r2SCAN+D3(BJ) gives NbMoSe$_4$ (R3m, No. 160) (under 2 GPa) a density of states within about 0.4 eV of the Fermi level of 0.373 states/eV per atom.
HSE gives KLiZn$_3$O$_4$ (Cm, No. 8) a lattice constant a of 11.59 Å, a lattice constant b of 3.333 Å, a lattice constant c of 8.155 Å, a density of 4.522 g/cm³, a mean distance to the nearest neighbour of 2.037 Å and a β of the conventional cell of 134.4 °.
DFT-LDA predicts that Sb$_4$N$_6$S (Pnnm, No. 58) has a computed band gap of 0.6 eV.
TPSS gives KLuFeCl6 (P312) a computed band gap of 0.5 eV.